According to r2SCAN+rVV10, a neutral Al monovacancy (14-fold site) in Al8Fe4Sc in I4/mmm, no. 139 (calculated in a cell of 26 atoms) has an electronic density of states near the Fermi level (within about 0.4 eV) of 0.513 states/eV per atom, a spin polarisation of the electronic states near the Fermi level of -37.54 %, a cell spin magnetic moment of 14.03 μB and a largest on-site spin moment of 2.108 μB.
At the r2SCAN+SOC level, Ga substituting for Al in Ni2Cu3Al3 in P-62m (1 in 9) shows an electronic density of states near the Fermi level (within about 0.4 eV) of 0.292 states/eV per atom.
At the AM05 level, Zn3Pt in C2/m, no. 12 shows an electronic density of states near the Fermi level (within about 0.4 eV) of 0.280 states/eV per atom.
According to DFT-HSE06, a neutral Ni monovacancy in ZnNi2V in P4/mmm, no. 123 (calculated in a cell of 32 atoms) has an electronic density of states near the Fermi level (within about 0.4 eV) of 0.461 states/eV per atom.
According to DFT-r2SCAN, a neutral Al monovacancy in AlCu2Ti3 in P4/mmm, no. 123 (calculated in a cell of 24 atoms) has an electronic density of states near the Fermi level (within about 0.4 eV) of 1.165 states/eV per atom.
At the HSEsol level, neutral N in an interstitial position in In2CuPd5 in Pbam, no. 55 (calculated in a cell of 32 atoms) shows an electronic density of states near the Fermi level (within about 0.4 eV) of 0.248 states/eV per atom.
At the DFT-HSE06 level, a substitutional In impurity at the Mg site in spinel VMg2O4 (substituted fraction x = 1/8) (remark: doubtful: the cell's symmetry or starting geometry may have kept it from a lower structure) shows an electronic density of states near the Fermi level (within about 0.4 eV) of 0.077 states/eV per atom and a largest on-site spin moment of 1.599 μB.
According to DFT-r2SCAN, YRh2PtB in P2/m has an electronic density of states near the Fermi level (within about 0.4 eV) of 0.125 states/eV per atom.
At the OFR2 level, a substitutional Sb impurity at the Si site in AuIr2Si2 in I4/mmm, no. 139 (substituted fraction x = 1/18) shows an electronic density of states near the Fermi level (within about 0.4 eV) of 0.200 states/eV per atom.
According to HSE12, Ga7Cu5Sc in C2, no. 5 has an electronic density of states near the Fermi level (within about 0.4 eV) of 0.201 states/eV per atom.
According to DFT-PBEsol, Cr substituting for Ta (6-fold site) in TaN in P-62m (5.56% Cr) (remark: doubtful: this method may have relaxed the cell to another structure than the given one) has an electronic density of states near the Fermi level (within about 0.4 eV) of 0.225 states/eV per atom, a spin polarisation of the electronic states near the Fermi level of 47.55 %, a cell spin magnetic moment of 1.436 μB and a largest on-site spin moment of 1.454 μB.
According to r2SCAN+rVV10, ZrNi2Si2 in I4/mmm has an electronic density of states near the Fermi level (within about 0.4 eV) of 0.576 states/eV per atom.
At the DFT-HSE06 level, GaIn3Zr12 in P4/mmm, no. 123 shows an electronic density of states near the Fermi level (within about 0.4 eV) of 0.703 states/eV per atom.
According to MGGAC, CrIr5 in Cmmm has an electronic density of states near the Fermi level (within about 0.4 eV) of 0.761 states/eV per atom, a spin polarisation of the electronic states near the Fermi level of 23.40 % and a largest on-site spin moment of 2.426 μB.
According to DFT-PBEsol, a substitutional Ag impurity at the Cu site (next to 9 Cu and 3 Ni) in Cu3Ni3Co in R3m, no. 160 (16.7% Ag-doped) has an electronic density of states near the Fermi level (within about 0.4 eV) of 1.007 states/eV per atom, a spin polarisation of the electronic states near the Fermi level of -54.35 %, a cell spin magnetic moment of 6.497 μB and a largest on-site spin moment of 1.663 μB.
According to r2SCAN-L, a substitutional P impurity at the Se site (site 1 of 3) in W2Nb2S5Se3 in P1, no. 1 (substituted fraction x = 1/6) has an electronic density of states near the Fermi level (within about 0.4 eV) of 0.524 states/eV per atom.